Simulation summary

We ran r2SCAN+D3(BJ)+SOC on ScZrP2 (C2/m, monoclinic) and found that its density of states within about 0.4 eV of the Fermi energy is 0.357 states/eV per atom. We ran DFT (r2SCAN) on HfMoSn2S8 (C2/m, monoclinic) ((010) plane strained biaxially by +1.5%, remaining dimensions unchanged) and found that its density of states within about 0.4 eV of the Fermi energy is 0.434 states/eV per atom, its strain-induced change in total energy is 3.309 meV atom⁻¹ and its ⟨σ∥⟩ (tension positive) is 1.521 GPa. We ran hybrid DFT (HSE06) on Zr8ZnCdGa2 (P422) and found that its density of states within about 0.4 eV of the Fermi energy is 0.755 states/eV per atom, its G_VRH is 46.20 GPa, its Hill-averaged Young's modulus is 120.8 GPa, its highest Γ-point phonon frequency of the simulation cell is 276.9 1/cm, its energy of mixing ΔE_mix (reference states: Zr4ZnGa and Zr4CdGa, both in space group I422) is 1.005 meV atom⁻¹ and its Poisson's ratio (Voigt–Reuss–Hill average) is 0.308. We ran r2SCAN+rVV10 on ordered Ta0.5Nb0.5Pt (C2/m, monoclinic) and found that its density of states within about 0.4 eV of the Fermi energy is 0.748 states/eV per atom. When MgScB4 (Pmmm, orthorhombic) (1/1 superlattice) is calculated with mBEEF, the density of states within about 0.4 eV of the Fermi energy is 0.178 states/eV per atom. When InPbTe (C2/m) is calculated with DFT (LDA), the density of states within about 0.4 eV of the Fermi energy is 0.236 states/eV per atom. We ran WC on TaNb2W3 (P4/mmm, tetragonal) and found that its density of states within about 0.4 eV of the Fermi energy is 0.742 states/eV per atom. We ran TASK on Sn5ZnS3Se3 (R3, rhombohedral) (lattice parameters set to Cd5ZnS3Se3 values) and found that its density of states within about 0.4 eV of the Fermi energy is 0.298 states/eV per atom. We ran hybrid DFT (HSE06) on Ta3Nb2Mo (Cmmm, orthorhombic) and found that its density of states within about 0.4 eV of the Fermi energy is 0.919 states/eV per atom, its highest Γ-point phonon frequency of the simulation cell is 218.0 1/cm and its energy of mixing ΔE_mix (reference states: Nb5Mo and Ta5Mo, both in space group Cmmm) is -23.78 meV atom⁻¹. When Co2PdPtNi8 (C2/m, monoclinic) is calculated with DFT (r2SCAN), the density of states within about 0.4 eV of the Fermi energy is 1.013 states/eV per atom, the spin polarization near EF is -73.47 %, the highest Γ-point phonon frequency of the simulation cell is 282.8 1/cm and the max. atomic spin moment ms is 2.063 μ_B. We ran rVV10 on CaNiSi2 (C2/m, monoclinic) and found that its density of states within about 0.4 eV of the Fermi energy is 0.333 states/eV per atom. We ran revTPSS on TiAlRu2 (C2/m, monoclinic) and found that its density of states within about 0.4 eV of the Fermi energy is 0.625 states/eV per atom. When SrLaZn2Si2 (C2/m, monoclinic) is calculated with DFT (PBEsol), the density of states within about 0.4 eV of the Fermi energy is 0.404 states/eV per atom and the highest Γ-point phonon frequency of the simulation cell is 321.7 1/cm. We ran vdW-DF3-opt1 on La5YSnSiC2 (Immm) and found that its density of states within about 0.4 eV of the Fermi energy is 0.529 states/eV per atom. We ran DFT (PBEsol) on Nb3V3Al2 (I4mm) and found that its density of states within about 0.4 eV of the Fermi energy is 0.805 states/eV per atom, its G_VRH is 50.31 GPa, its Hill-averaged Young's modulus is 136.8 GPa, its highest Γ-point phonon frequency of the simulation cell is 343.0 1/cm, its energy of mixing ΔE_mix (reference states: V3Al and Nb3Al, both in space group P4/mmm) is 54.82 meV atom⁻¹ and its Poisson's ratio (Voigt–Reuss–Hill average) is 0.360. When BaMgCu (P4/nmm, tetragonal) is calculated with r2SCAN+SOC, the density of states within about 0.4 eV of the Fermi energy is 0.707 states/eV per atom.